Simulation summary

PBEsol on HSE06 geometries gives the Rh_{Ti} defect in antiferrodistortive strontium titanium trioxide (charge 0, spin 1/2, about C1 symmetry, nucleus: Rh with 6 O at 1.93 to 2.01 Å, part of the defect and with the most spin) (remark: transition-metal guests' couplings missed their lab check; some of the distortion may be the host's own; the orbital term is left out, and may be large) an isotropic hyperfine constant a_iso of rhodium-103 of 24.4 MHz and an anisotropic ¹⁰³Rh hyperfine constant b (A∥ = a + 2b) of 19.2 MHz.